F on O's site in amorphous In-Ga oxide (In:Ga = 1:2), at an O site originally bonded to Ga at 1.84 Å, In at 2.11 Å, In at 2.19 Å; HSE06 (relaxed in HSE06) (remark: a learned potential made the glass; not checked against measurements; one site in one model); reaction energy of filling the O vacancy (negative if favourable) (from ½F2, charge 0 when empty and +1 when filled, Fermi level at the conduction band minimum): -3.81 eV; reaction energy of filling the O vacancy (negative if favourable) (from ½F2, charge +2 when empty and +1 when filled, Fermi level at the conduction band minimum): -5.33 eV
F on O's site in amorphous Ga-Zn oxide (Ga:Zn = 2:1), at an O site originally bonded to Ga at 1.85 Å, Ga at 2.03 Å, Zn at 2.12 Å, Zn at 2.15 Å; DD-PBE0 (remark: a learned potential made the glass; not checked against measurements; one site in one model); reaction energy of filling the O vacancy (negative if favourable) (from ½F2, charge 0 when empty and +1 when filled, Fermi level at the conduction band minimum): -3.78 eV; reaction energy of filling the O vacancy (negative if favourable) (from ½F2, charge +2 when empty and +1 when filled, Fermi level at the conduction band minimum): -5.52 eV
a-InGaZnO (In:Ga:Zn = 1:1:2) with one O atom replaced by N, at an O site with original bond lengths of 1.86 and 1.88 Å (Ga–O) and 1.99 Å (Zn–O); DD-PBE0 (remark: a learned potential made the glass; not checked against measurements, and a related check on crystals missed; one site in one model); reaction energy of filling the O vacancy (negative if favourable) (from ½N2, charge 0 when empty and -1 when filled, Fermi level at the conduction band minimum): -0.42 eV; reaction energy of filling the O vacancy (negative if favourable) (from ½N2, charge +2 when empty and -1 when filled, Fermi level at the conduction band minimum): -1.95 eV
F on O's site in amorphous InGaZnO4 of low density (4.75 g/cm³), at an O site originally bonded to Ga at 1.82 Å, In at 2.15 Å, In at 2.16 Å; DD-PBE0 (remark: a learned potential made the glass; not checked against measurements; one site in one model); reaction energy of filling the O vacancy (negative if favourable) (from ½F2, charge 0 when empty and +1 when filled, Fermi level at the conduction band minimum): -3.71 eV; reaction energy of filling the O vacancy (negative if favourable) (from ½F2, charge +2 when empty and +1 when filled, Fermi level at the conduction band minimum): -5.54 eV